First-principles data

crystal; space group; case; theory; remark; result
gaseous TaCl4(NEt2); -; name: tetrachloro(diethylamido)tantalum; PBE0-D3(BJ)//ωB97X-D3(BJ); "not checked against measurements; the ion is at best metastable"; adiabatic ionization energy 8.20 eV
gaseous TaEtCl4; -; name: tetrachloro(ethyl)tantalum; binary-encounter-Bethe (BEB) theory on Hartree-Fock orbitals with an ωB97M-V threshold; "not checked against measurements; Hartree-Fock's electronic state may differ from DFT's"; "total electron-impact ionization cross section at 12 eV 0.208 Å²; total electron-impact ionization cross section at 15 eV 1.85 Å²; total electron-impact ionization cross section at 20 eV 6.95 Å²; total electron-impact ionization cross section at 30 eV 13.9 Å²; total electron-impact ionization cross section at 50 eV 19.7 Å²; total electron-impact ionization cross section at 70 eV 20.8 Å²"
SiBr₃CH₃ surface species on a NbSi₂(101̄2) slab with silicon termination; -; -; detailed balance with unit sticking on rev-vdW-DF2; this method missed its lab check on binding energies; "log10 of the desorption rate constant in s⁻¹ (200 °C) 12.3; log10 of the desorption rate constant in s⁻¹ (300 °C) 13.0; log10 of the desorption rate constant in s⁻¹ (400 °C) 13.5"
WSi₂; I4/mmm, No. 139; Mgᵢ migration; optB86b-vdW on r²SCAN geometries; not checked against measurements; "migration barrier (within the (001) plane) 2.41 eV; upper bound on the migration barrier (in all three dimensions) 3.71 eV"
clean Si(111)-2×2 with adatoms; -; "reaction BCl3(g) → BCl2* + Cl* (dissociative adsorption; BCl2 goes to the Si rest atom and Cl to the Si adatom) at an adatom and the nearest rest atom (bare Si and bare Si), 1.54 nm² supercell"; transition-state theory on RPBE//r²SCAN+rVV10; r2SCAN+rVV10 missed its lab check on barriers; "log10 of the rate constant of crossing the barrier in s⁻¹ (from the adsorbed state, 400 °C) 11.3; log10 of the rate constant of crossing the barrier in s⁻¹ (from the adsorbed state, 600 °C) 11.6; log10 of the rate constant of crossing the barrier in s⁻¹ (from the adsorbed state, 800 °C) 11.8; log10 of the rate constant of crossing the barrier in s⁻¹ (from the adsorbed state, 1000 °C) 11.9"
gas-phase O-loss channel [TeOF₃]⁺ → [TeF₃]⁺ + O; -; -; ωB97M-V//ωB97X-D3(BJ); "not checked against measurements; a ground state's spin is unsure"; dissociation energy at 0 K 0.43 eV
In-Zn-O in the amorphous phase (In:Zn at. ratio 5:1); -; "O atom (bonded to 3 In and 1 Zn; 2.63 Å from the defect) at an O vacancy holding two H (charge 0; as two H on metals; the missing O was bonded to 3 In; nearest metals In at 2.0 Å, In at 2.1 Å, In at 2.3 Å, In at 2.8 Å and In at 3.3 Å)"; DFT (r2SCAN); "not checked against measurements; a learned potential made the glass; with the core hole its sign may differ"; "initial-state O 1s binding-energy shift (relative to its element's mean in the defect-free film) -0.13 eV; initial-state O 1s binding-energy shift (relative to the same atom without the defect) -0.11 eV"
InGaZnO₄; P2/m, No. 10; nitrogen replacing oxygen neighboring aluminum replacing gallium, no cation disorder, lowest-energy defect geometry at each charge; DD-r²SCAN; "the pair may not be bound; the supercell may bias an open shell's anisotropy; not checked against measurements"; "slope of the formation energy with tensile biaxial strain in the (001) plane (charge 0) 15 meV/%; slope of the formation energy with tensile strain under uniaxial stress along [100] (charge 0) 9 meV/%"
H-Ge(100) surface (2×1, 1 H on each dimer atom); -; etch step (*Ge)2(*GeH)GeH + MeOH(g) → (*Ge)2(*GeH)Ge(OCH3) + H2(g) (MeOH replacing H), 1.28 nm² surface cell; HSE06-D3(BJ)//r²SCAN+rVV10 with a ωB97M-V cluster correction; not checked against measurements; "adsorption energy before reaction (negative if bound) -0.30 eV; reaction energy (from the separated reactants to the separated products) -0.11 eV; reaction energy (from the separated reactants to the adsorbed products, before desorption) -0.19 eV; desorption energy of the gaseous product 0.08 eV"
the aqueous cleavage of the Si-O bond of Si(OH)F2-OSiH3 (a cluster model of SiO2) by acetic acid; -; 3 further explicit waters, etchant at 1 mol/L, associative path; ωB97M-V/C-PCM//B3LYP-D4; "this method missed its lab check; in ωB97M-V/SMD it lies below a neighboring minimum, so is no barrier from that side"; Gibbs energy of the first transition state relative to the separated reactants (Si-O forms, 25 °C) 36.2 kJ/mol
C₆H₆-covered W(110); -; surface cell area 1.14 nm²; RPBE//rev-vdW-DF2; not checked against measurements; "mean adsorption energy per adsorbate (negative if bound) (0.9 per nm²) -0.98 eV; mean adsorption energy per adsorbate (negative if bound) (1.8 per nm²) -0.87 eV; mean adsorption energy per adsorbate (negative if bound) (2.6 per nm²) -0.32 eV; mean adsorption energy per adsorbate (negative if bound) (3.5 per nm²) 0.44 eV"
cyclo[CCH₂CH₂CHCHCH₂CH₂CH](ads) + O(ads) → cyclo[CCH₂CH₂CHCCH₂CH₂CH](ads) + OH(ads) on Ir(111); -; -; rev-vdW-DF2; this method missed its lab check; activation barrier from the separately adsorbed reactants 1.23 eV